Crystal & Space group & Theory & Result \\
\hline
RaGd₂PtO₅ & P4/mbm & r2SCAN & hole effective mass in the ab plane 4.8 mₑ; c-axis hole effective mass 1.3 mₑ \\
Au₈Sn & Immm & r2SCAN & average volume per atom 18.1 Å3/atom \\
NaNiCo₂F₈ & Cmmm & r2SCAN+U & Ni local moment -1.73 μB; Co local moment 2.89 μB \\
Ba2ZnSn3 & Pmm2 & r2SCAN & optical absorption per unit volume of a small spherical particle in water between 400 and 700 nm 14 μm²/μm³; optical absorption per unit volume of a small spherical particle in water between 700 and 1350 nm 7.7 μm²/μm³ \\
Li₃TaO₄ & I4/mmm & r2SCAN & shear modulus 107 GPa; Young's modulus 247 GPa; negative ratio of transverse to axial strain 0.16; calculated density 6.20 g/cc; bulk modulus 95.4 GPa; Ranganathan–Ostoja-Starzewski anisotropy index 1.4 \\
B32 NaTl & - & r2SCAN & C11 26.7 GPa; C12 22.4 GPa; C44 18.6 GPa \\
LiMn₃(HSeO₃)₆(SeO₃)₂ & R3̄ & r2SCAN+U & depth of the other spin channel's band edge below the valence band maximum 0.71 eV; onset of opposite-spin states above the bottom of the conduction band 1.74 eV \\
Zr₂Ti₂BiAs & I4mm & r2SCAN & DOS at EF with SOC 0.58 per eV per atom \\
MgZn₂O₃ & Immm & r2SCAN & principal component of the electric field gradient at the magnesium site -0.168 ×10²¹ V/m²; asymmetry parameter of the electric field gradient at Mg 0.27; Mg NQCC (absolute value) 0.809 MHz; frequency of the uppermost Mg NQR line 0.239 MHz; principal component of the electric field gradient at the zinc site 0.21 ×10²¹ V/m²; asymmetry parameter of the electric field gradient at Zn 0.72 \\
CaMo₂Ge₂C & P4/mmm & r2SCAN & unscreened Drude plasma energy 3.61 eV; lowest of the three principal unscreened plasma energies 2.31 eV; energy of the lowest-lying plasmon 18.63 eV; absorptance averaged over the solar spectrum in the opaque limit 47 %; luminous transmittance T_lum for a 10 nm thin film 23 %; width of the photon-energy range with hyperbolic dispersion 0.00 eV \\
GdTaSi & P4/nmm & r2SCAN & magnetization 1.42 T; spin polarization at the Fermi level 36 % \\
CaTiRh & P4/nmm & r2SCAN & NN Ti–Rh separation 2.51 Å; NN Ca–Rh separation 3.28 Å \\
Sr2PtAg & P21/m & r2SCAN & per-atom electron population of the occupied Pt(5d) states 9.5; occupied Pt 5d band center relative to the Fermi level -2.61 eV; per-atom electron population of the occupied Ag(4d) states 9.9; occupied Ag 4d band center relative to the Fermi level -5.15 eV \\
Mn2FeZn & P4mm & r2SCAN & shear modulus 63.5 GPa; Young's modulus 154 GPa; negative ratio of transverse to axial strain 0.21; calculated density 7.06 g/cc; bulk modulus 89.6 GPa; Ranganathan–Ostoja-Starzewski anisotropy index 1.6 \\
ZrPd₉Au₂ & P4/mmm & r2SCAN & Zr 4d partial density of states at the Fermi level per eV per Zr atom 0.28; Pd 4d partial density of states at the Fermi level per eV per Pd atom 0.80; Au 5d partial density of states at the Fermi level per eV per Au atom 0.15 \\
CaIn2F8 & C2/m & r2SCAN & C44 17.8 GPa; C55 44.5 GPa; C66 26.0 GPa; C15 -28.6 GPa; C25 13.1 GPa; C35 11.2 GPa \\